crystal & symmetry & case & functional & remark & result \\
\hline
Zr3TiN & R-3m & Hf substituting for Ti, 1 in 7 & MACE-MPA-0 (machine-learned potential) & - & substitution energy -0.1 eV \\
MgLaSn intermetallic & I4/mmm, #139 & neutral La vacancy, 30-atom supercell, referenced to the pure elements & LDA & doubtful: it includes the strain energy of another functional's geometry & formation energy 3.6 eV \\
Ti2PtAgAl2 intermetallic & P-6m2, #187 & (11-20) surface, 6.6 Å thick film & optB88-vdW & doubtful: it includes the strain energy of another functional's geometry & surface energy 1.7 J/m² \\
RbAgF2 & R-3m & (10-10) surface, 11.8 Å film & PBEsol & - & ionization energy 4.1 eV \\
Ta3W3Mo intermetallic & Cm, #8 & neutral Ta vacancy (site 1 of 3), supercell size: 28 atoms & PBEsol & - & density of states within about 0.4 eV of the Fermi level 0.660 states/eV per atom \\
cesium gold bromide (Cs2AuBr7) & I4/mmm, #139 & - & HSE06 & - & calculated smallest direct gap 2.283 eV \\
CaSn2 intermetallic & R-3m, #166 & In-on-Sn substitution (6-fold site), sublattice concentration 1/16 & r2SCAN & - & density of states within about 0.4 eV of the Fermi level 0.123 states/eV per atom \\
Pt2CuIn4 intermetallic & R-3m, #166 & - & PBEsol & - & volume 20 Å³ per atom \\